Simulation summary

BaGaSi (P6/mmm, #191)
functional: DFT-r2SCAN
density: 4.80 g/cm³
energy above competing phases: 78 meV/atom
cohesive energy: 3.66 eV/atom
states at Fermi level: 0.58 per eV per atom

1T'-TaTe$_{2}$
functional: DFT-r2SCAN
density: 8.68 g/cm³
energy above competing phases: -41 meV/atom
cohesive energy: 4.56 eV/atom
states at Fermi level: 0.37 per eV per atom
measured: density 9.4 g/cm³ (monoclinic, 298 K)

Li$_{2}$CoF$_{4}$ (I4/mmm, #139)
functional: r²SCAN+U
density: 3.53 g/cm³

HgF (I4/mmm, #139)
functional: optB86b-vdW
density: 9.69 g/cm³
energy above competing phases: -105 meV/atom
measured: density 8.73 g/cm³ (288 K)

TlPbSb (P$\bar{6}$m2, #187)
functional: DFT (LDA)
density: 10.52 g/cm³
states at Fermi level: 0.46 per eV per atom

InAs
functional: r²SCAN+rVV10
density: 5.60 g/cm³
energy above competing phases: -274 meV/atom
cohesive energy: 3.21 eV/atom
measured: density 5.667 g/cm³ (zincblende), cohesive energy 3.13 eV per atom (atomisation enthalpy)

FeSi-type RhSi
functional: DFT-r2SCAN
density: 8.48 g/cm³
energy above competing phases: 39 meV/atom
cohesive energy: 5.86 eV/atom
states at Fermi level: 0.12 per eV per atom
measured: density 8.5 g/cm³ (B20, X-ray density)

Lu$_{2}$RhIr (Fm$\bar{3}$m, #225)
functional: DFT-r2SCAN
density: 14.46 g/cm³
energy above competing phases: -8 meV/atom
cohesive energy: 6.34 eV/atom
states at Fermi level: 0.30 per eV per atom

Cu4ZrTe4 (P-43m)
functional: r²SCAN+rVV10
density: 6.43 g/cm³
energy above competing phases: 75 meV/atom
cohesive energy: 3.96 eV/atom

NbS$_{3}$-I (P$\bar{1}$, #2)
functional: r²SCAN+rVV10
density: 4.09 g/cm³
energy above competing phases: 21 meV/atom
cohesive energy: 4.95 eV/atom
measured: density 4.143 g/cm³ (distorted ZrSe3 type)

LiWO$_{2}$(PO$_{4}$) (P1, #1)
functional: DFT-r2SCAN
density: 5.46 g/cm³
energy above competing phases: 110 meV/atom
cohesive energy: 5.62 eV/atom

MS2-LiB
functional: DFT-r2SCAN
density: 1.29 g/cm³
cohesive energy: 4.08 eV/atom
states at Fermi level: 0.149 per eV per atom

NaScRhH$_{6}$ (F$\bar{4}$3m, #216)
functional: DFT-r2SCAN
density: 3.77 g/cm³
energy above competing phases: 41 meV/atom
cohesive energy: 3.16 eV/atom
states at Fermi level: 0.19 per eV per atom

La$_{2}$Au$_{6}$Si$_{3}$ (P$\bar{6}$2m, #189)
functional: DFT-r2SCAN
density: 11.33 g/cm³
energy above competing phases: -5 meV/atom
cohesive energy: 4.50 eV/atom
states at Fermi level: 0.41 per eV per atom

LiPd$_{2}$Zn (Fm$\bar{3}$m, #225)
functional: DFT-PBEsol
density: 9.01 g/cm³
states at Fermi level: 0.18 per eV per atom

Tl2Sn3Se3Cl2 (Imm2)
functional: rev-vdW-DF2
density: 6.14 g/cm³